compound, space group, theory, "near-Fermi-level density of states (DOS, window half-width ≈ 0.4 eV) [states/eV per atom]"
AgCa2Ga3Ge4, "C222, orthorhombic", BEEF-vdW, 0.313